Simulation summary

formula; symmetry; case; functional; result; observed
PbSnS₂(112̄0) surface; R3̄m, no. 166; 4.2 Å film; GGA-PBE; calculated band-gap energy 1.50 eV; bulk PbSnS2 (Pnma): optical gap = 1.05 eV
Nb3SnSe5S3; -; sheet; GGA-PBEsol; electronic DOS in a window of about ±0.4 eV centered on the Fermi energy 0.491 states/eV per atom; -